{"formula": "CuAlCOCl4", "sg": "P-1", "xc": "r2SCAN+rVV10", "remark": "doubtful: it includes the strain energy of another functional's geometry", "energy of formation [eV/atom]": -1.3}
{"formula": "AlGa3P3As", "sg": "Pm", "xc": "PET-OMAD-S (machine-learned potential)", "energy of formation [eV/atom]": -0.4}
{"formula": "LaClBrI", "sg": "R3m", "xc": "LDA", "energy of formation [eV/atom]": -2.2}
{"formula": "monoclinic Co3NiRu2Ta2", "sg": "No. 12", "xc": "r2SCAN", "energy of formation [eV/atom]": -0.1}
{"formula": "NaMgLa2", "sg": "Pmm2", "xc": "r2SCAN", "energy of formation [eV/atom]": 0.1}
{"formula": "cubic ZnBa2SeO6", "sg": "No. 225", "xc": "HSE06", "energy of formation [eV/atom]": -1.8}
{"formula": "tetragonal Ir4TaMg3", "sg": "No. 123", "xc": "RPA@r2SCAN", "energy of formation [eV/atom]": -0.6}
{"formula": "Ag2GeTe2Se", "sg": "Cmc21", "xc": "r2SCAN", "energy of formation [eV/atom]": -0.1}
{"formula": "rhombohedral ordered Ge0.1Si0.9", "sg": "No. 160", "xc": "PBEsol", "energy of formation [eV/atom]": 0.0}
{"formula": "CsLi2Sb", "sg": "R-3m", "xc": "MACE-MPA-0+D3(BJ) (machine-learned potential)", "energy of formation [eV/atom]": -0.6}
{"formula": "monoclinic SnCdSr4P2As2", "sg": "No. 6", "xc": "PBEsol", "energy of formation [eV/atom]": -0.8}
{"formula": "tetragonal ZnAuTi", "sg": "No. 99", "xc": "AM05", "remark": "doubtful: it includes the strain energy of another functional's geometry", "energy of formation [eV/atom]": -0.3}
{"formula": "tetragonal IrMo", "sg": "No. 123", "xc": "PBEsol", "energy of formation [eV/atom]": -0.3}
{"formula": "monoclinic ordered KI0.5Br1.5", "sg": "No. 12", "xc": "HSE06", "energy of formation [eV/atom]": -1.3}
{"formula": "orthorhombic GaZn3Mn4Si4", "sg": "No. 38", "xc": "PBEsol", "energy of formation [eV/atom]": -0.2}
{"formula": "tetragonal AuCs3Br2", "sg": "No. 139", "xc": "r2SCAN+rVV10", "energy of formation [eV/atom]": -1.5}
{"formula": "LaYPtPd", "sg": "Amm2", "xc": "r2SCAN+SOC", "energy of formation [eV/atom]": -1.1}
{"formula": "orthorhombic Pd2Ta", "sg": "No. 71", "xc": "HSE06", "remark": "doubtful: it includes the strain energy of another functional's geometry", "energy of formation [eV/atom]": -0.6}
{"formula": "monoclinic CuLiSi4P6", "sg": "No. 8", "xc": "HSE06", "energy of formation [eV/atom]": -0.3}
{"formula": "InAlSe2", "sg": "C2/c", "xc": "PBEsol", "energy of formation [eV/atom]": -0.6}
{"formula": "orthorhombic Au2SiSe3", "sg": "No. 36", "xc": "SCAN+rVV10", "energy of formation [eV/atom]": -0.2}
{"formula": "Au5Cu", "sg": "P4/mmm", "xc": "LDA", "energy of formation [eV/atom]": 0.0}
{"formula": "hexagonal RhTi2C", "sg": "No. 194", "xc": "r2SCAN", "energy of formation [eV/atom]": -0.8}
{"formula": "triclinic GaPSSe3", "sg": "No. 1", "xc": "AM05", "energy of formation [eV/atom]": -0.3}